DFT results

| crystal | symmetry | system | functional | result |
|---|---|---|---|---|
| GaAlAg2SSe3 | P1, triclinic | - | DFT-r2SCAN | formation energy from the elements -0.7 eV per atom |
| HfCaSiO5 | C2/c, monoclinic | bismuth incorporated on the silicon sublattice (Bi_Si), sublattice concentration 1/4 | DD-PBE0 | calculated occupied-unoccupied gap 2.645 eV; total spin magnetic moment of the cell 1 μB; largest single-site spin moment (m_max) 0.279 μB |
| Sn5Cu6Au | P-6m2, hexagonal | manganese incorporated on the copper sublattice (Mn_Cu) (site 1 of 3), sublattice concentration 1/18 | MACE-MPA-0 (machine-learned potential) | substitution energy 0.4 eV |
| YRh2Sn | I4/mmm | - | DFT-r2SCAN | unit-cell parameter a 4.492 Å; unit-cell parameter c 7.137 Å |